AgBi4Cu3W8O32 (space group P-1) by HSE06 => volume per atom 13.6 Å3/atom
Ti6SiN4 (space group Cmcm) by r2SCAN => volume per atom 11.1 Å3/atom